Q: What does a mean-field microkinetic model on optB88-vdW//rev-vdW-DF2 (worse than guessing on published processes) give for two-step (AB) thermal ALD of Mo on single-crystal Mo(110), A = Mo(PF$_3$)$_6$, B = NH$_3$ (doses: 10 Pa for 2 s then 100 Pa for 10 s, with 5 s purges) (remark: this model missed its lab check; no growth of Mo, with solid MoN favoured; that may be false, as this functional puts deposition too far uphill)?
A: The net Mo growth per cycle at 200 °C is 0.00 atoms/nm², the net Mo growth per cycle at 300 °C is 0.00 atoms/nm² and the net Mo growth per cycle at 400 °C is 0.00 atoms/nm².